Computed values

- ScInBiO2 (I4mm), biaxially strained by -2.4% in the (001) plane: MACE-MPA-0 (machine-learned potential) energy relative to the unstrained structure 9.579 meV/atom, average of the two in-plane principal stresses (tension taken as positive) -3.544 GPa
- Cd8S6SeTe (R3m), +1% [0001] uniaxial strain: PET-OMAD-S (machine-learned potential) energy relative to the unstrained structure 0.539 meV/atom, uniaxial normal stress (compression negative) 0.655 GPa
- zinc-blende GaSb, biaxially strained by -3% in the (110) plane: r²SCAN+D4 energy relative to the unstrained structure 20.13 meV/atom, average of the two in-plane principal stresses (tension taken as positive) -3.875 GPa
- TeSe3O12 (P2), +1.5% shear strain between [001] and [010]: DFT (PBEsol) energy relative to the unstrained structure 0.553 meV/atom, σ_shear 1.053 GPa
- TaAu5 (C2/m), biaxially strained by -1.5% in the (001) plane: DFT-LDA (remark: doubtful) energy relative to the unstrained structure 5.554 meV/atom
- Zr2Fe2Al (Immm), +1.5% [100] uniaxial strain: SevenNet-l3i5 (machine-learned potential) energy relative to the unstrained structure 1.241 meV/atom, uniaxial normal stress (compression negative) 1.676 GPa
- full-Heusler NbFe2Al, biaxially strained by +2% in the (110) plane: SevenNet-l3i5 (machine-learned potential) energy relative to the unstrained structure 9.680 meV/atom, average of the two in-plane principal stresses (tension taken as positive) 5.745 GPa
- RuAl2 (I4/mmm), +0.75% [001] uniaxial strain: AM05+SOC energy relative to the unstrained structure 0.516 meV/atom, uniaxial normal stress (compression negative) 1.641 GPa
- beta-GaS, +3% [11-20] uniaxial strain: optB88-vdW energy relative to the unstrained structure 5.524 meV/atom, uniaxial normal stress (compression negative) 2.595 GPa
- HgZn3Se2Te2 (P3m1), +3% [11-20] uniaxial strain: DFT (PBEsol) energy relative to the unstrained structure 3.663 meV/atom, uniaxial normal stress (compression negative) 1.500 GPa
- stannite Cu2CdGeSe4, +1.6% [100] uniaxial strain: r2SCAN meta-GGA energy relative to the unstrained structure 0.800 meV/atom, uniaxial normal stress (compression negative) 0.708 GPa
- tetragonal YNbO4 (I4_1/a), +0.75% [001] uniaxial strain: MACE-MPA-0 (machine-learned potential) energy relative to the unstrained structure 0.341 meV/atom, uniaxial normal stress (compression negative) 1.133 GPa
- ZnSiN2 (I-42d), +1% biaxial strain in the (110) plane: PET-OMat-S (machine-learned potential) energy relative to the unstrained structure 2.581 meV/atom, average of the two in-plane principal stresses (tension taken as positive) 3.902 GPa
- chalcostibite CuSbS2, biaxially strained by +2.4% in the (100) plane: DFT (PBEsol) energy relative to the unstrained structure 9.023 meV/atom, average of the two in-plane principal stresses (tension taken as positive) 2.855 GPa
- NaGaO2 (R-3m), biaxially strained by +3% in the (0001) plane: DFT (PBEsol) energy relative to the unstrained structure 18.49 meV/atom, average of the two in-plane principal stresses (tension taken as positive) 9.356 GPa
- Y2TeSeF2 (C2/m), biaxially strained by +1% in the (010) plane: r2SCAN meta-GGA energy relative to the unstrained structure 1.859 meV/atom, average of the two in-plane principal stresses (tension taken as positive) 1.290 GPa